[PBEsol ΔSCF on r2SCAN+rVV10 geometries] clean (110)-oriented InAs surface, surface As atom (bonded to 3 In, and to W of the adsorbate; 0.4 Å below the adsorbate-free surface's top heavy atom) beside the adsorbed product of the step WF6 → WF5* + F*, adsorbed at a surface density of 0.64 × 10¹⁴ per cm² (remark: its lab check passed, but had no case like this; the product may have lower forms; less sure, as electrons probably drifted into a level that the hole pulls down): As 3d5/2 binding energy shift relative to the substrate peak = 0.22 eV
[HSE06] ferroelectric orthorhombic HfO2, Sr replacing Hf paired with Ta replacing Hf (Sr_{Hf}–Ta_{Hf}), charge -2, spin 1/2, about C1 symmetry, nucleus: O with 1 Ta at 2.05 Å and 2 Hf at 2.12 to 2.16 Å, 2.05 Å from the atom with the most spin (remark: the electron may be partly the host's own): isotropic hyperfine interaction with the oxygen-17 nucleus = 3.71 MHz, axial component of the ¹⁷O hyperfine tensor, (A∥ − A_iso)/2 = -4.18 MHz, ¹⁷O quadrupole coupling constant = 2.60 MHz, asymmetry parameter of the electric-field-gradient (EFG) tensor = 0.25, Voronoi spin population of the atom = 0.042 electrons, PAW-sphere p spin population of the atom = 0.006 electrons